C on N's site in BN (F-43m) (charge 0, spin 1/2, about C3v symmetry, nucleus: B with 4 N at 1.56 to 1.57 Å, 2.91 Å from the atom with the most spin, mean of 3 alike) was studied in DD-PBE0 on HSE06 geometries, where its isotropic ¹¹B hyperfine coupling constant equals -3.10 MHz, its axial part b of the boron-11 hyperfine tensor (where A∥ = a + 2b) equals 0.53 MHz, its ¹¹B quadrupolar coupling constant CQ equals 0.08 MHz and its Voronoi spin population of the atom equals -0.002 electrons.